Formula  Space group  Theory  Log moment slope with log volume  Hydrostatic bulk modulus [GPa]
L12 CrPd3  Pm-3m  DFT-r2SCAN  0.55  169
MgNiTiP$_3$O$_{12}$  R3c, no. 161  r2SCAN+U  1.97  126